Calculated properties

clean Si(001)-(2×1) surface, band of the rock of BH2 bonded to Ge (one mode per cell) at the reacting site after the step BH3(g) → BH2* + H* (at neighbouring atoms of two dimers in one row (bare Si and bare Ge)), 2.4 nm² supercell / r2SCAN+rVV10 (remark: not checked against measurements; this method's intensities are noisy on Si and Ge, and weak ones by twofold or more; the product may have lower forms) / infrared intensity (per cell, field normal to the surface): 0.2 km/mol